With r²SCAN, we obtain for a free-standing 0.87 nm thick (111) film of TiSi2 (Fddd) (with a the shortest axis and c the longest, 14 atomic layers, both faces Si-terminated and cut 0.28 Å above the next Si layer, with 4.4 H atoms/nm² adsorbed in an ordered layer on the top face, 300 K, current along [1-10], by projection on atomic spheres) a share of the ballistic conductance (on the adsorbed H) of 0.2 %, a share of the ballistic conductance (layer 1 from the top, Si) of 2.5 %, a share of the ballistic conductance (layer 2 from the top, Si) of 2.3 %, a share of the ballistic conductance (layer 3 from the top, Si) of 2.5 %, a share of the ballistic conductance (layer 4 from the top, Ti) of 17.2 % and a share of the ballistic conductance (layer 5 from the top, Ti) of 14.9 %.